{"compound": "LaSTeTl", "space_group": "No. 160", "method": "DFT (PBEsol)", "remark": "doubtful", "CBM effective mass [m0]": 0.87}
{"compound": "Br2PtTe", "space_group": "No. 11", "system": "in the PtTeCl2 lattice", "method": "GW (G0W0@PBE)", "calculated energy gap [eV]": 1.65}
{"compound": "Hf3Sn", "space_group": "No. 223", "method": "r2SCAN meta-GGA", "density of electronic states g(E) within roughly 0.2 eV on either side of the Fermi level [states/eV per atom]": 1.147}
{"compound": "GaGeO3", "space_group": "P-31m", "system": "-3.6% uniaxial strain along [11-20]", "method": "DFT (PBEsol)", "lowest q = 0 optical phonon frequency ν_opt (minus sign if imaginary) [cm^-1]": 136.3, "ε_∞ (isotropic average)": 4.075, "static refractive index n(0) averaged over directions": 2.019}
{"compound": "BiCa4IS2", "space_group": "No. 139", "method": "r2SCAN meta-GGA", "CBM effective mass [m0]": 0.32}
{"compound": "aluminum tetraoxycarbide", "space_group": "No. 36", "method": "r2SCAN+D3(BJ)-ATM", "remark": "without LO-TO splitting", "highest optical phonon frequency at Γ [cm^-1]": 925}
{"compound": "zinc-blende GeSi", "space_group": "No. 216", "system": "(110) biaxial strain, ε = +2%", "method": "GLLB-SC", "calculated smallest valence-to-conduction band gap at the same k-point [eV]": 1.677}
{"compound": "ZrPd3", "space_group": "Pm-3m", "method": "optB86b-vdW", "lowest q = 0 optical phonon frequency ν_opt (minus sign if imaginary) [cm^-1]": 138.9}